Q: What does r2SCAN give for YSeS (Pmmm, No. 47) (superlattice period 1 + 1)?
A: The average distance from S to the nearest atom is 2.400 Å.